PBEsol gives the band of the antisymmetric deformation of SiH3 bonded to O (mixed with the bend of OH bonded to Ga and In; the higher in wavenumber of 2 such; one mode per cell) at the reacting site after the step O-H* + SiH3(NiPr2) → O-SiH3* + HNiPr2 on amorphous InGaZnO4 with 6.9 OH per nm² (1.2 nm² cell) (remark: such values missed their lab check in r2SCAN+rVV10; one small patch, and a learned potential made the glass; the product may have lower forms) a harmonic wavenumber of 932 cm-1.
r2SCAN with HSE06 band edges + a polaron self-interaction correction gives N on O's site in WO3 [P21/c] (on the 4e site with 2 W neighbours at a mean 1.97 Å) (remark: an unsure finite-size correction; the host's gap is unsure; this method missed its lab check) a transition level above valence band (+5/+4) of 1.48 eV and a transition level below conduction band (+5/+4) of 1.62 eV.
RPBE on rescaled r2SCAN geometries gives a freestanding 0.44-nm-diameter nanowire oriented along the [10$\bar{1}$0] direction of Pd-Al compound Pd$_2$Al$_3$ [No. 164] (7 atoms per repeat, as Al4Pd3, 300 K, current along the wire) (remark: not checked against measurements; partly reconstructed from the ideal cut; run without spin, though it may be magnetic) a ballistic conductance (Fermi level shifted by -0.2 eV) of 1.00 G₀, a ballistic conductance (Fermi level shifted by -0.1 eV) of 1.03 G₀, a ballistic conductance (Fermi level shifted by +0.1 eV) of 1.72 G₀ and a ballistic conductance (Fermi level shifted by +0.2 eV) of 1.09 G₀.
r2SCAN ΔSCF on r2SCAN+rVV10 geometries predicts that an O atom (bonded to H and C, and to Ta of the surface) of intact adsorbed acetylacetone (enol) on adsorbate-free Ta (110) facet (coverage 0.81 per nm²) (remark: its lab check passed, but had no case like this) has a core-level O 1s binding energy (from the Fermi level, calibrated to one measured line) of 533.63 eV.
HSE06 on r2SCAN geometries gives F_i at the 30° Si-core Shockley partial in the basal plane of SiC [No. 186] (4H polytype, Burgers vector 1/3⟨1-100⟩, line along ⟨11-20⟩, glide plane (0001), core structure: glide set, with its core atoms paired along the line, one defect per 12.3 Å of line) (remark: the same calculation in r2SCAN missed its lab check in Si) a binding energy to the dislocation (positive if they attract, Fermi level at mid-gap, charge +1 at the core and -1 in the bulk) of 2.25 eV and a binding energy to the dislocation (positive if they attract, charge +1) of 3.48 eV.
RPBE//r2SCAN+rVV10 gives the reaction Hf-O-H* + SiCl4 → Hf-O-SiCl3* + HCl (next cycle's ligand exchange; following O-H* + HfCl4 → O-HfCl3* + HCl and then O-HfCl3* + H2O → O-HfCl2(OH)* + HCl and then O-HfCl2(OH)* + H2O → O-HfCl(OH)2* + HCl and then O-HfCl(OH)2* + H2O → O-Hf(OH)3* + HCl; the grafted Hf is bonded to one O and one OH of the surface) on α-cristobalite SiO$_2$(101) with 4.9 Q3 silanols (single Si-OH) per nm² (1.63 nm² cell) (remark: r2SCAN+rVV10 missed its lab check on barriers) a transition-state energy (relative to the separated reactants) of 0.82 eV and a reverse barrier (largest rise from a minimum to a saddle) of 1.09 eV.
r2SCAN on PBEsol geometries predicts that randomly distributed Si vacancies in rhodium silicide (RhSi) [No. 62] (12.0 per 100 lattice sites, or 24% of the Si sites) (remark: the lattice partly rebuilt itself on relaxing; a cell changed shape, which a film might not allow; not fully relaxed) has a density of states at the Fermi level of 0.40 states/(eV atom).
optB88-vdW//rev-vdW-DF2 gives the reaction H2* + Cl* → HCl* + H* on Ni-terminated δ-Ni2Si(100) (axes b < a < c) precovered with 5.7 Cl per nm² (1.05 nm² cell) (remark: the same calculation in rev-vdW-DF2 missed its lab check on clean surfaces' barriers) an activation barrier from the separately adsorbed reactants of 1.10 eV.
optB88-vdW//rev-vdW-DF2 predicts that N$_2$H$_4$* dissociation into NH$_2$NH* + H* on the Ru(10$\bar{1}$5) surface at an acac coverage of 1.8 nm⁻² (1.69 nm² cell, acac: acetylacetonate) (remark: not checked against measurements) has a reaction energy (each species adsorbed separately) of -0.06 eV.
ωB97X-D3(BJ) predicts that gaseous SeCl(OtBu)⁻ (doublet, anion of: (tert-butoxo)chloroselenium) has a zero-point energy of 3.433 eV.
HSE06 on r2SCAN geometries gives an O atom (bonded to 2 Ga and 2 Zn; 2.38 Å from the defect) at an O vacancy holding two H (charge +2; as one H on metal and a hydroxyl; the missing O was bonded to 2 Ga and 2 Zn; nearest metals Ga at 1.7 Å, Ga at 2.3 Å, Zn at 2.4 Å, Zn at 2.5 Å and Ga at 3.5 Å) in a-Ga-Zn-O (cation ratio Ga:Zn = 2:1) (remark: such values missed their lab check; a learned potential made the glass) a quadrupole coupling C_Q of ¹⁷O of -3.87 MHz.
r2SCAN-D4 on a saddle from the learned potential OrbMol-v2 predicts that the gas-phase abstraction Pt(MeCp)(CH3)3 + Br → Pt(MeCp)(CH2)(CH3)2 + HBr (remark: not checked against measurements; DFT didn't confirm this saddle) has a transition-state electronic energy relative to the separated reactants (doublet path) of -27.5 kJ/mol.
RPBE on rescaled r2SCAN geometries predicts that a freestanding 0.98-nm-diameter nanowire oriented along the [001] direction of tantalum silicide (Ta$_2$Si) [No. 140] (24 atoms per repeat, as Ta16Si8, 300 K, current along the wire) (remark: not checked against measurements; partly reconstructed from the ideal cut; functionals differ widely on its moments) has a ballistic conductance (Fermi level shifted by -0.2 eV) of 3.04 G₀, a ballistic conductance (Fermi level shifted by -0.1 eV) of 2.71 G₀, a ballistic conductance (Fermi level shifted by +0.1 eV) of 2.94 G₀ and a ballistic conductance (Fermi level shifted by +0.2 eV) of 2.81 G₀.
RPBE ΔSCF on r2SCAN+rVV10 geometries predicts that a surface Si atom (bonded to Si and 4 Ti, and to Ga of the adsorbate; level with the adsorbate-free surface's top heavy atom) beside reacted GaCl3 (split into Ga (on Si) and 3 × Cl (on Ti)) on bare (001) surface of C54-TiSi$_2$ (coverage 0.64 per nm²) (remark: its lab check passed, but had no case like this; the thin slab distorts; the surface is metastable, as it has a lower form; other products may be lower) has a core-level Si 2p3/2 binding energy (from the Fermi level, calibrated to one measured line) of 99.20 eV and a core-level Si 2p3/2 binding-energy shift (relative to the substrate's own line) of 0.12 eV.
RPBE on r2SCAN geometries gives B at an Ta site in a-Ta$_{40}$W$_{35}$Si$_{25}$ (mean over sites) (remark: not checked against measurements; a learned potential made the glass; some hops differ from the host atom's; only 1 site gave a value; sites were chosen for an easy hop of the host's atom) a binding energy to a neighbouring Ta vacancy (positive if they attract) of -0.17 eV and an activation energy of the vacancy hop relative to Ta's own (barrier difference less binding) of -0.45 eV.
ωB97M-V//ωB97X-D3(BJ) predicts that the gas-phase dissociation ScCl2(NiPr2)⁺ → ScCl(NiPr2) + Cl⁺ (remark: not checked against measurements) has a dissociation energy at 0 K of 10.61 eV.